Calculated properties

GaPbF5 in C2/c was studied in DFT-r2SCAN (remark: doubtful: it relaxed to a cell whose proportions differ from the given one's by over 8%), where its cell volume per atom equals 15.1 Å³/atom.
Neutral iron on the chromium site (Fe(Cr)) in GaFe2CrC in P4/mmm (supercell of 30 atoms) was studied in r²SCAN+rVV10, where its mean density of states in a window of roughly ±0.4 eV centred on EF equals 0.676 states/eV per atom, its spin polarization ratio near the Fermi energy equals -31.20 %, its total magnetization of the cell equals 38.22 μB and its maximum spin magnetic moment on a single atom equals 2.229 μB.
Al4Cu2AsPSe4 in C222 was studied in BEEF-vdW, where its me* equals 0.16 m_0.
Within DFT-PBEsol, the (010) surface of TlCdBr3 in Pnma (6.1 Å film) is found to have a surface energy per unit area of 0.19 J m-2.